Computed values

formula & symmetry & functional & crystal density [g/cc] & signed distance to the hull of all other phases (positive above) [meV atom⁻¹] & cohesive energy Ec [eV/atom] & density of states at the Fermi energy [per eV per atom] \\
\hline
TiGeNbTe₄ & Cm & r2SCAN+rVV10 & 6.68 & 246 & 4.07 & 0.24 \\
CaIr₃ & P3̄m1 & r²SCAN & 14.86 & 63 & 6.21 & 0.82 \\
Ta₂Ni₈Cu₂Zn₅Al₃ & P4/mmm & r²SCAN & 9.10 & 24 & 4.30 & 0.50 \\
Cu2Ge2Te3 & Cm & r2SCAN+rVV10 & 6.01 & 27 & 3.48 & 0.13 \\